Calculated properties

crystal & space group & case & functional & remark & result \\
\hline
substrate-free HfO$_2$ film 6 cation layers thick, cut parallel to the (101) plane of the tetragonal P42/nmc crystal & - & indexed on a 3.6 × 3.6 × 5.2 Å cell, bare, doped with 1 N for O and 1 F for O per 45 Å² cell, dopants in the outermost cation layer & r2SCAN+rVV10 & not checked against measurements; the doped film is only metastable & dopant-induced mean bond-vector change of cation layer 1 (layers counted from the face near the dopants) 0.22 Å; dopant-induced mean bond-vector change of cation layer 2 (layers counted from the face near the dopants) 0.08 Å; dopant-induced mean bond-vector change of cation layer 3 (layers counted from the face near the dopants) 0.02 Å; dopant-induced mean bond-vector change of cation layer 4 (layers counted from the face near the dopants) 0.01 Å; dopant-induced mean bond-vector change of cation layer 5 (layers counted from the face near the dopants) 0.00 Å; dopant-induced mean bond-vector change of cation layer 6 (layers counted from the face near the dopants) 0.01 Å \\
aqueous conversion of [Sn(C2H8N2)(OH)]⁺ (distorted trigonal pyramidal, singlet, ligand bound by 2 amine N) to [Sn(C2H8N2)(OH)(H2O)]⁺ (seesaw, singlet, ligand bound by 2 amine N) & - & balanced by liquid water; ligand, in any protonation state: ethylenediamine & LC-ωPBE-D3(BJ)/SMD//B3LYP-D4 with no outer waters & not checked against measurements & ΔG⦵ at 25 °C 8.6 kJ mol⁻¹ \\
clean (111) surface of iridium & - & band of the C-C stretch of CH bonded to two C and Ir (mixed with the bend of CH bonded to two C and Ir; the higher in wavenumber of 2 such; one mode per cell) at the reacting site before the step C5H5* + H* → CpH (earlier: CpH dissociates at a bond to H), computational cell 1.0 nm² in area & r2SCAN+rVV10 & such values missed their lab check in r2SCAN+rVV10 & band position (harmonic approximation) 1324 cm-1 \\
thermal PtSi ALD on PtSi(011) (Si termination, b < a < c) with Pt(CH$_2$CHCH$_2$)$_2$ as the precursor and SiH$_4$ followed by H$_2$ as co-reactants & - & doses: 10 Pa for 2 s then 100 Pa for 10 s then 100 Pa for 10 s, with 5 s purges & a mean-field microkinetic model on rev-vdW-DF2 (worse than guessing on published processes) & this model missed its lab check; growth from the precursor alone may be false; the model has no sink for the precursor's carbon, so any that stays limits growth; saturation is unsure, as dense layers rebuild the surface; self-limited growth, off the film's composition & net Pt growth per cycle at 100 °C 0.59 atoms/nm²; net Si growth per cycle at 100 °C 0.34 atoms/nm² \\
gas-phase dissociation S(NMe2)2⁺ → S(NMe2)⁺ + NMe2 & - & - & ωB97M-V//ωB97X-D3(BJ) & not checked against measurements & E$_{diss}$ at 0 K 2.53 eV \\
LiF bulk & Fm-3m & etch reaction LiF(s) + PEt3(g) → LiF(PEt3)(g) & HSE06-D3(BJ)//r2SCAN+rVV10 & only r2SCAN+rVV10 has a lab check's verdict & overall reaction energy, normalised to the number of atoms removed 2.27 eV \\
non-crystalline In-Ga oxide of metal composition In:Ga = 1:2 & - & O atom (bonded to 3 Ga; 3.80 Å from the defect) at interstitial H (charge -1; as a hydroxyl; nearest metals Ga at 2.4 Å, Ga at 2.6 Å, In at 2.7 Å, Ga at 2.9 Å and In at 2.9 Å) & DFT (r2SCAN) & not checked against measurements; a learned potential made the glass; metals trap two of the electrons, and in HSE06 such forms are almost never as stable as charge +1; includes a lasting rearrangement of the glass; without the cell's charged background, about 0.2 eV higher per unit of positive charge; with the core hole its sign may differ & O 1s BE shift (initial state only) vs. mean O BE of the defect-free film 0.16 eV; initial-state contribution to the O 1s binding energy shift, referenced to the same atom with no defect present -0.02 eV \\
CH$_3$_ads → CH$_2$_ads + H_ads on silicon-terminated Mo$_5$Si$_3$(110) & - & - & harmonic transition-state theory on optB88-vdW//rev-vdW-DF2 & the same calculation in rev-vdW-DF2 missed its lab check on barriers; the barrier may be too low, as DFT didn't follow the whole path & log10 k$_f$(200 °C) in s⁻¹ 4.4; log10 k$_f$(300 °C) in s⁻¹ 5.9; log10 k$_f$(400 °C) in s⁻¹ 7.0; log10 of the reverse rate constant in s⁻¹ at 300 °C, per site at unit coverages 5.2 \\
reaction Ru(EtCp)(dmpd)* → Ru(EtCp)* + dmpd* on Ru(0001) precovered with 3.8 NH per nm² & - & 1.59 nm² cell, dmpd: 2,4-dimethylpentadienyl & harmonic transition-state theory on optB88-vdW//rev-vdW-DF2 & the same calculation in rev-vdW-DF2 missed its lab check on clean surfaces' barriers; the barrier may be too high, as the path starts above the reactants' lowest state; the path may rise further; only an estimate, as no saddle converged; may be too fast, as any rise to the separated fragments isn't counted & log10 k$_f$(200 °C) in s⁻¹ -3.2; log10 k$_f$(300 °C) in s⁻¹ -0.4; log10 k$_f$(400 °C) in s⁻¹ 1.5; log10 of the reactive uptake coefficient at 300 °C, excluding site blocking by the layer -10.1 \\
bixbyite yttrium(III) oxide & - & aluminum–hydrogen complex (Al$_{Y}$–H$_{i}$), charge +2, spin 1/2, on the Y site with 6 O at a mean 2.28 Å, about C1 symmetry, nucleus: O with 1 Al at 1.82 Å and 3 Y at 2.38 to 2.60 Å, 2.93 Å from the atom with the most spin & PBEsol on HSE06 geometries & - & ¹⁷O Fermi contact term -3.62 MHz; anisotropic ¹⁷O hyperfine coupling constant b (A∥ = a + 2b) -10.1 MHz; ¹⁷O quadrupole coupling constant -2.10 MHz; Voronoi spin population of the atom 0.065 electrons \\
the reaction WOCl4(g) + CH3OH(g) → W(s) + CO(g) + 1/2 O2(g) + 4 HCl(g) & - & - & ωB97M(2) with measured sublimation enthalpies & the same calculation in ωB97M-V missed its lab check & reaction enthalpy at 298 K 4.43 eV \\
polar Pca2₁ phase of Hf$_{0.5}$Zr$_{0.5}$O$_2$ with 6.25 cat.% Zn and 6.25 cat.% W & - & zero stress, one Hf$_{14}$Zr$_{14}$Zn$_2$W$_2$O$_{64}$ SQS supercell, coherent switching, oxygen moving across the cation planes, Pbcm pathway & HSE06 on r2SCAN+rVV10 geometries & - & calculated E$_{gap}$ (at the transition state) 3.83 eV \\
non-crystalline In-Ga oxide of metal composition In:Ga = 1:1 & - & Ga atom (bonded to 4 O; 3.53 Å from the defect) at an O vacancy holding one H (charge +1; as H on metal; the missing O was bonded to 1 In and 2 Ga; nearest metals Ga at 1.9 Å, In at 2.2 Å, Ga at 2.4 Å, Ga at 2.9 Å and Ga at 3.5 Å) & DFT (r2SCAN) & such values missed their lab check; a learned potential made the glass & ⁷¹Ga QCC (C_Q) 14.9 MHz; EFG asymmetry parameter η 0.63 \\
non-crystalline In–Ga–Zn oxide with [In]:[Ga]:[Zn] = 3:1:1 & - & O atom (bonded to 2 In and 1 Zn at 1.89 to 2.09 Å), melt-quench model no. 8, without defects & r2SCAN with semicore states & such values missed their lab check; a learned potential made the glass & NQCC C_Q for ¹⁷O 4.51 MHz \\
non-crystalline Ga-Zn oxide of metal composition Ga:Zn = 1:2 & - & O atom (bonded to 2 Ga and 1 Zn; to 3 Ga and 1 Zn without the defect; 1.68 Å from the defect) at interstitial H (charge -1; as a hydroxyl; nearest metals Zn at 2.5 Å, Ga at 2.5 Å, Zn at 2.6 Å, Ga at 2.7 Å and Zn at 2.8 Å) & DFT (r2SCAN) & such values missed their lab check; a learned potential made the glass; it may ionize in a larger cell; metals trap two of the electrons, and in HSE06 such forms are almost never as stable as charge +1 & NQCC C_Q for ¹⁷O -3.11 MHz; EFG asymmetry parameter η 0.79 \\
Ge(110), with one H on each top Ge atom & - & etch step F2(g) → 2 F (together on the site's own Ge), with the surface's Ge-Ge and Ge-Ge parted, and Ge-Ge formed (the first reaction of F2 near the Ge-H end group's bond of (*Ge)(*GeH)2GeH), 1.36 nm² cell & r2SCAN+rVV10 & - & out-of-plane dipole change per cell with the reaction products still adsorbed (relative to the surface before reaction, positive outwards) -0.54 e Å \\
MgO & Fm-3m & Al on Mg's site next to interstitial H, charge +1, spin 1/2, about Cs symmetry, nucleus: Mg with 1 H at 1.87 Å and 6 O at 2.07 to 2.20 Å, 1.87 Å from the atom with the most spin, mean of 2 alike & PBEsol on HSE06 geometries & this charge is never the stable one & C$_Q$(²⁵Mg) -1.76 MHz; Voronoi spin population of the atom 0.002 electrons \\
amorphous In-Ga-Zn oxide (In:Ga:Zn = 2:1:2) & - & O atom (bonded to 2 Ga and 1 Zn; 1.76 Å from the defect) at an O vacancy holding two H (charge +2; as one H on metal and a hydroxyl; the missing O was bonded to 1 In, 1 Ga and 1 Zn; nearest metals Ga at 1.7 Å, In at 2.3 Å, Zn at 2.4 Å, In at 3.3 Å and Zn at 3.4 Å) & DFT (r2SCAN) & not checked against measurements; a learned potential made the glass; without the cell's charged background, about 0.2 eV higher per unit of positive charge; with the core hole its sign may differ & O 1s BE shift (initial state only) vs. mean O BE of the defect-free film 0.59 eV; initial-state contribution to the O 1s binding energy shift, referenced to the same atom with no defect present 0.18 eV \\
BN (boron nitride) & No. 216 & carbon–oxygen complex (C$_{B}$–O$_{N}$), charge +1, spin 1/2, about C3v symmetry, nucleus: B with 4 N at 1.56 Å, 4.84 Å from the atom with the most spin, mean of 3 alike & r2SCAN on HSE06 geometries & - & C$_Q$(¹¹B) -0.09 MHz; Voronoi spin population of the atom 0.002 electrons \\
missing oxygen atom in amorphous In-Ge oxide with an In-to-Ge atomic ratio of 5:1 & - & E$_F$ = E$_{CBM}$, μ = ½E(O$_2$) & HSE06 (relaxed in HSE06) & a learned potential made the glass; not checked against measurements; some of its traps are shallow in r2SCAN, and may ionise in a larger cell; at some sites another trap is over 1 eV lower & σ(E$_f$) over sites, q = 0 0.38 eV \\
α-cristobalite SiO$_2$(101) with a single-silanol surface concentration of 4.9 × 10¹⁴ cm⁻² & - & reaction O-H* + AlH3(NMe3) → O-AlH2(NMe3)* + H2 (first ligand exchange), simulation box cross-sectional area: 1.63 nm2 & transition-state theory on HSE06-D3(BJ)//r2SCAN+rVV10 with a CCSD(T) cluster correction & r2SCAN+rVV10 missed its lab check on barriers; this method's largest rise lies between other states & log_10 k(300 °C) for barrier crossing by the adsorbed reactant (k in s⁻¹) 8.1; log_10 k(400 °C) for barrier crossing by the adsorbed reactant (k in s⁻¹) 8.6 \\
rhombohedral Bi2Se3 & R-3m & Sb on Se's site, on the 6c site with 3 Bi neighbours at a mean 2.85 Å & DD-RSH-CAM & spin-orbit coupling matters here, and is left out; a charge may not be stable; an unsure finite-size correction; this method missed its lab check & (1−/5+) transition level above the valence band 0.24 eV; (1−/5+) transition level below the conduction band 0.51 eV \\
non-crystalline In-Zn oxide of metal composition In:Zn = 1:2 & - & In atom (bonded to 5 O; 3.57 Å from the defect) at an O vacancy (charge +2; the missing O was bonded to 1 In and 3 Zn; nearest metals Zn at 2.3 Å, In at 2.4 Å, Zn at 2.8 Å, Zn at 2.9 Å and Zn at 3.0 Å) & LAK on r2SCAN geometries & such values missed their lab check, which had only other elements; a learned potential made the glass & C_Q(¹¹⁵In) 241 MHz \\
the gas-phase ligand exchange Ga(CH3)3 + SiCl(CH3)3 → Ga(CH3)2Cl + Si(CH3)4 & - & - & PBE0-D3(BJ)//ωB97X-D3(BJ) & not checked against measurements & Δ$_r$H(298 K) -39.0 kJ mol⁻¹ \\